Simulation summary

[DFT (PBEsol)] AlInO2 (space group I4mm), -2% uniaxial strain along [110] (remark: without LO-TO splitting): ω_max(Γ) = 661 cm-1
[r2SCAN+D3(BJ)] BaOBr (space group C2/m) (remark: without LO-TO splitting): ω_max(Γ) = 812 cm-1
[DFT (PBEsol)] BaCu2InSn (space group I-4m2) (remark: without LO-TO splitting): ω_max(Γ) = 152 cm-1
[hybrid DFT (HSE06)] bismuth oxytelluride (Bi2O2Te) (space group I4/mmm), +1.6% biaxial strain in the (001) plane, other dimensions held (remark: without LO-TO splitting): ω_max(Γ) = 374 cm-1